When the reaction InCH3(g) → InCH3* (adsorption of a growth species) on clean InN(11-20) (1.40 nm² cell) is calculated with r2SCAN+rVV10 (remark: not checked against measurements), the adsorption energy (negative if bound) is -2.50 eV.